The (11-20) surface of CaAuSb [P63mc] (7.0 Å film) was studied in AM05, where its electron affinity equals 3.53 eV. Within r2SCANh, Se substituting for I (SeI) in tetragonal AgFeI₄ [I-4] (5% Se substitution) (remark: not the ground state; doubtful) is found to have a theoretical widest gap near the Fermi level of 0.679 eV and a theoretical gap between filled and empty levels of 0.679 eV. The (110) surface of Hf2FeCu [Fm-3m] (8.9 Å film) was studied in r2SCAN, where its density of states within about 0.2 eV of the Fermi level equals 0.739 states/eV per atom, its spin polarisation near the Fermi level equals -16.09 % and its largest spin moment on one atom equals 1.777 μB. The neutral Ag vacancy (VAg) in monoclinic AgAu₃Sn [C2/c] (vs. pure elements, 30 atoms/cell) was studied in LDA (remark: doubtful: it includes the strain energy of another functional's geometry), where its formation energy equals 0.95 eV.